## P-4m2 InGaSb2(112) [zincblende (110)] on Fm-3m ZrO2(110)
r2SCAN+rVV10 results
work of separation: 0.818 J/m²
shortest distance across: 2.05 Å
interface dipole: 1.35 eV